Formula, Space group, Theory, Calculated band gap [eV]
GaPbTlH6, P3m1, r²SCAN, 1.58